{"compound": "Sn3PbSSe2Te", "space_group": "I4/mmm, no. 139", "method": "HSE", "remark": "doubtful: it includes the strain energy of another functional's geometry", "mixing energy relative to Sn4SSe2Te and Pb4SSe2Te in the P4/mmm structure [meV/atom]": 1.607}